## ZnSiAs2 (space group R3m, rhombohedral)
PET-OMat-S (machine-learned potential) results
formation energy: -0.10 eV per atom
expt.: ZnSiAs2 (I-42d): formation enthalpy = -92.9 kJ/mol